Simulation summary

Within r²SCAN+rVV10, rhombohedral Fr4NaCl5 (R-3m) is found to have a valence-band hole effective mass within the ab plane of 27 m_e and a hole eff. mass (c direction) of 22 m_e.

monoclinic KBaRhO3 (C2/m) was studied in r2SCAN, where its K 3p orbital occupancy per atom equals 6.0, its occupied K 3p band center relative to the valence band maximum equals -13.52 eV, its Ba 5p orbital occupancy per atom equals 5.8, its occupied Ba 5p band center relative to the valence band maximum equals -11.96 eV, its Rh 4d orbital occupancy per atom equals 7.3 and its occupied Rh 4d band center relative to the valence band maximum equals -3.12 eV.

Within r2SCAN, tetragonal Y4Ag3Al (P4/mmm) is found to have an ε_2^inter(0.5 eV) of 75, an ε_2^inter(0.75 eV) of 48, an ε_2^inter(1 eV) of 21, an ε_2^inter(1.25 eV) of 19, an ε_2^inter(1.5 eV) of 16 and an ε_2^inter(2 eV) of 13.

rhombohedral Sc3AgC (R-3c) was studied in r2SCAN, where its reflectance dip wavelength equals 740 nm and its dip reflectivity R_dip equals 36 %.

tetragonal CaMgCdF6 (P4_2nm) was studied in r2SCAN, where its Mg quadrupolar coupling constant C_Q (absolute value) equals 2.96 MHz, its maximum magnesium nuclear quadrupole resonance (NQR) frequency equals 0.855 MHz, its V_zz(Cd) equals 5.09 ×10²¹ V/m² and its η_Q(Cd) equals 0.04.

tetragonal Ca2Rh3IrSb4 (P-4m2) was studied in r2SCAN, where its mean atomic volume equals 21 Å³ per atom.

Within r2SCAN, orthorhombic MoMnCo (Imma) is found to have a D(E_F) of 0.58 per eV per atom.

Within r2SCAN, tetragonal NbV2Pt9 (P4/mmm) is found to have an E_form of -0.6 eV atom⁻¹.